{"formula": "a single Pd adatom on 4H-SiC(0001), with one H on each top Si atom", "xc": "r2SCAN+rVV10", "nearest-neighbor H distance at the lowest-energy site [angstrom]": 1.74, "perpendicular height over the clean surface's highest atom, in the most favorable site [angstrom]": 0.42, "net Bader charge at the lowest-energy adsorption site [e]": -0.14, "size of the adatom's Hirshfeld spin moment at its lowest-energy binding site [Bohr magnetons]": 0.00}